| formula | system | theory | remark | result |
|---|---|---|---|---|
| one Br atom on free-standing pristine graphene | at the transition state for passing through | r²SCAN+rVV10 | bonds of the sheet break open | guest–midplane distance 1.25 Å; QTAIM charge of Br 0.33 e; site-projected magnetic moment of Br inside its PAW sphere 0.03 μB; minimum Br(guest)–C(sheet) distance 1.95 Å; maximum displacement of the membrane atoms 2.61 Å; sheet deformation energy 15.31 eV |
| one F atom on free-standing graphene with a divacancy whose 4 rim atoms are replaced by N | where it comes down on the surface | r²SCAN+rVV10 | - | guest–midplane distance 1.74 Å; QTAIM charge of F -0.59 e; site-projected magnetic moment of F inside its PAW sphere 0.05 μB; minimum F(guest)–C(sheet) distance 1.47 Å; maximum displacement of the membrane atoms 0.79 Å |
| one tin atom on an unsupported 1T-HfSe2 monolayer with two selenium vacancies, one on each side, at the closest possible distance | adatom at its binding site | r²SCAN+rVV10 | this method missed its lab check | distance of the atom from the monolayer mid-plane 2.03 Å |